Task: estimate the PBEsol result for neutral V_N (site 2 of 5) in Sc5Al3N8 [P-6m2] (48-atom cell) (remark: doubtful).
Answer: net spin moment of the cell 0.243 μB and largest spin moment on one atom 0.022 μB

Task: estimate the PBE+D3(BJ) result for neutral V_Cl in cubic strontium chloride (24-atom cell).
Answer: net spin moment of the cell 1 μB and largest spin moment on one atom 0.028 μB

Q: What does LDA give for neutral N_i in In5AlN6 [P3m1] (36-atom cell) (remark: doubtful: the moment doesn't fit the electron count, so bands are partly filled on this k-mesh)?
A: The net spin moment of the cell is 1.125 μB and the largest spin moment on one atom is 0.485 μB.

Task: estimate the LDA result for neutral V_Ga in Ga2AlP3 [Cm] (30-atom cell) (remark: doubtful: the moment doesn't fit the electron count, so bands are partly filled on this k-mesh).
Answer: net spin moment of the cell 1.361 μB and largest spin moment on one atom 0.339 μB

Q: What does PBE give for a vanadium atom occupying a germanium lattice site (site 2 of 3) in Ge3Si3N8 [Cc] (1 in 6) (remark: doubtful)?
A: The net spin moment of the cell is 1 μB.

Q: What does PBEsol give for In_Zr in cubic manganese hexafluorozirconate (1 in 4)?
A: The net spin moment of the cell is 19 μB and the largest spin moment on one atom is 4.520 μB.

Task: estimate the PBEsol result for C_N (next to 3 Al and 1 In) in AlInN2 [R3m] (12.5% C) (remark: doubtful).
Answer: net spin moment of the cell 0.341 μB and largest spin moment on one atom 0.109 μB

Task: estimate the PBE result for N_O (next to 2 Nb) in TaNbO5 [P2/m] (1 in 20).
Answer: net spin moment of the cell 0.999 μB

Task: estimate the PBE+D3(BJ) result for a vanadium atom occupying a molybdenum lattice site (next to 6 S) in Mo4S4SeTe3 [P3m1] (25% V) (remark: doubtful: the moment doesn't fit the electron count, so bands are partly filled on this k-mesh).
Answer: net spin moment of the cell 0.690 μB and largest spin moment on one atom 0.699 μB

Q: What does PBE give for C_N (next to 2 B) in a sheet of AlBN2 (1 in 16) (remark: doubtful)?
A: The net spin moment of the cell is 1 μB.

Q: What does PBE give for neutral V_C in a sheet of GeC (germanium carbide) (32-atom cell) (remark: doubtful: the moment doesn't fit the electron count, so bands are partly filled on this k-mesh)?
A: The net spin moment of the cell is 0.500 μB and the largest spin moment on one atom is 0.039 μB.

Q: What does r2SCAN+D3(BJ) give for neutral Ta_i in Ba2LaTaO6 [R-3] (30-atom cell)?
A: The net spin moment of the cell is 1 μB and the largest spin moment on one atom is 0.178 μB.

Task: estimate the PBEsol result for neutral V_Zn in Mg3Zn2O5 [R-3m] (40-atom cell).
Answer: net spin moment of the cell 1.942 μB and largest spin moment on one atom 0.192 μB

Q: What does LDA give for Pb substituting for In in InGaSe2 [P-3m1] (under -1.2% of biaxial strain in the (0001) plane, 12.5% Pb) (remark: doubtful: the moment doesn't fit the electron count, so bands are partly filled on this k-mesh)?
A: The net spin moment of the cell is 0.556 μB and the largest spin moment on one atom is 0.177 μB.

Task: estimate the r2SCAN result for N_O (site 4 of 5) in La2Si2O7 (lanthanum disilicate) [P21/m] (1 in 28).
Answer: net spin moment of the cell 1 μB and largest spin moment on one atom 0.533 μB

Task: estimate the r2SCAN result for neutral V_Bi in Bi2O2Se (bismuth oxyselenide) [I4/mmm] (25-atom cell) (remark: doubtful).
Answer: net spin moment of the cell 3 μB and largest spin moment on one atom 0.330 μB

Q: What does PBE+D3(BJ) give for Sb_Sn in 1T-tin disulfide (1 in 9) (remark: doubtful)?
A: The net spin moment of the cell is 0.479 μB and the largest spin moment on one atom is 0.072 μB.

Q: What does PBEsol give for neutral V_Mg (site 2 of 3) in Mg5ZnO6 [Cmmm] (24-atom cell) (remark: doubtful: the moment doesn't fit the electron count, so bands are partly filled on this k-mesh)?
A: The net spin moment of the cell is 1.875 μB and the largest spin moment on one atom is 0.184 μB.

Q: What does PBE give for Bi_Mn in Rb2MnS2 [Ibam] (1 in 6) (remark: not the ground state)?
A: The net spin moment of the cell is 26 μB and the largest spin moment on one atom is 4.085 μB.

Q: What does HSE06 give for a neutral W vacancy in W2MoCrN4 [P-3m1] (32-atom cell) (remark: doubtful: the cells may be in different spin or electronic states, so their differences needn't come from the stated change)?
A: The net spin moment of the cell is 11.83 μB.

Task: estimate the PBE result for O_P (next to 2 Al and 2 Ga) in AlGa2P2As [Imm2] (1 in 10) (remark: doubtful: the moment doesn't fit the electron count, so bands are partly filled on this k-mesh).
Answer: net spin moment of the cell 0.704 μB and largest spin moment on one atom 0.044 μB

Q: What does PBE give for neutral V_Al in ScAlB2N4 [Pm] (32-atom cell)?
A: The net spin moment of the cell is 1.03 μB and the largest spin moment on one atom is 0.250 μB.

Q: What does r2SCAN give for Mn_Co in Co2NiSi6 [P-3m1] (12.5% Mn) (remark: doubtful)?
A: The net spin moment of the cell is 1.88 μB and the largest spin moment on one atom is 1.690 μB.

Task: estimate the PBE+D3(BJ) result for N_O (site 3 of 3) in SiO2 (silica) [Ima2] (4.17% N).
Answer: net spin moment of the cell 1 μB and largest spin moment on one atom 0.287 μB

Q: What does r2SCAN give for Ag_Zn (site 4 of 6) in MgZn3O4 [P3m1] (16.7% Ag)?
A: The net spin moment of the cell is 1 μB and the largest spin moment on one atom is 0.521 μB.

Task: estimate the PBEsol result for N_O in rutile hafnium oxide (12.5% N).
Answer: net spin moment of the cell 1 μB

Task: estimate the HSE03 result for Nb_Sn (site 2 of 2) in HgZn2Sn3P6 [P-4m2] (1 in 6) (remark: doubtful: a missing or small moment may come from starting with too little spin, or none).
Answer: net spin moment of the cell 0.000 μB and largest spin moment on one atom 0.001 μB

Task: estimate the PBEsol result for neutral V_Al in Y2ScAlO6 [R-3] (40-atom cell).
Answer: net spin moment of the cell 2.918 μB and largest spin moment on one atom 0.220 μB

Q: What does PBEsol+D3 give for a neutral N vacancy (site 1 of 4) in alpha-Si3N4 [P31c] (28-atom cell)?
A: The net spin moment of the cell is 1 μB and the largest spin moment on one atom is 0.385 μB.

Q: What does PBE give for neutral B_i in Na3BN2 [P21/c] (24-atom cell)?
A: The net spin moment of the cell is 1 μB and the largest spin moment on one atom is 0.143 μB.

Task: estimate the LDA result for neutral V_La in KLaTi2O6 [P4/mmm] (40-atom cell) (remark: doubtful: the moment doesn't fit the electron count, so bands are partly filled on this k-mesh).
Answer: net spin moment of the cell 1.368 μB and largest spin moment on one atom 0.081 μB

Task: estimate the PBE result for N_O (site 3 of 3) in huntite-type YFe3B4O12 [R32] (8.33% N) (remark: not the ground state).
Answer: net spin moment of the cell 13.93 μB and largest spin moment on one atom 4.066 μB